{"formula": "bare Mo(110) surface versus an amorphous Si3N4 surface with 4.3 NH2 per nm² and 4.3 NH per nm²", "case": "initial uptake of MoCl5 after the inhibitor C6H6 (100 Pa; a layer with a one-molecule gap in each cell wherever it stays), P_prec = 10 Pa", "xc": "transition-state theory on rev-vdW-DF2//r²SCAN+rVV10 (no better than guessing on published processes)", "remark": "this method missed its lab check on sticking probabilities; first steps on ideal surfaces, not a film's selectivity; one patch of a glass that a learned potential made; the slab has a lower form; this approach missed its lab check on selectivity; uptake on Mo(110) may be too high; uptake on Si3N4 may be too high", "orders of magnitude by which uptake on Mo(110) is faster than on Si3N4 at 250 °C": 0.0, "orders of magnitude by which uptake on Mo(110) is faster than on Si3N4 at 400 °C": 0.5}